Computed values

Formula	Symmetry	Method	Bulk modulus [GPa]
Li$_{2}$MgZrSe$_{3}$S	Pm, no. 6	PET-MAD-S 1.6 (machine-learned potential)	48